1. Cs3MgH5 in I4/mcm, element: H, temperature: 600, vacancies: 2: PET-MAD, by classical dynamics (remark: an upper limit) base-10 logarithm of the hydrogen tracer diffusivity D* (or its upper bound) at 600 K and 2% vacancies on the H sublattice, by MD using a universal MLIP -5.46 cm²/s, log10 partial ionic conductivity of hydrogen at 600 K with 2% of H sites unoccupied (MD with a universal ML force field, value or upper bound) -0.67 S/cm
2. inverse perovskite LiSrH3 in Pm-3m, element: H, temperature: 600, vacancies: 2: PET-MAD, by classical dynamics base-10 logarithm of the hydrogen tracer diffusivity D* (or its upper bound) at 600 K and 2% vacancies on the H sublattice, by MD using a universal MLIP -6.30 cm²/s, log10 partial ionic conductivity of hydrogen at 600 K with 2% of H sites unoccupied (MD with a universal ML force field, value or upper bound) -1.02 S/cm, Arrhenius barrier E_act for H diffusion at a vacancy fraction of 2% on H sites, by MD with a universal ML force field 0.33 eV
3. orthorhombic BaMgH4 in Cmcm, element: H, temperature: 600, vacancies: 2: PET-MAD, by classical dynamics base-10 logarithm of the hydrogen tracer diffusivity D* (or its upper bound) at 600 K and 2% vacancies on the H sublattice, by MD using a universal MLIP -6.31 cm²/s, log10 partial ionic conductivity of hydrogen at 600 K with 2% of H sites unoccupied (MD with a universal ML force field, value or upper bound) -1.04 S/cm
4. monoclinic SrLaH5 in Cc, element: H, temperature: 600, vacancies: 2: PET-MAD, by classical dynamics base-10 logarithm of the hydrogen tracer diffusivity D* (or its upper bound) at 600 K and 2% vacancies on the H sublattice, by MD using a universal MLIP -5.33 cm²/s, log10 partial ionic conductivity of hydrogen at 600 K with 2% of H sites unoccupied (MD with a universal ML force field, value or upper bound) 0.02 S/cm, Arrhenius barrier E_act for H diffusion at a vacancy fraction of 2% on H sites, by MD with a universal ML force field 0.27 eV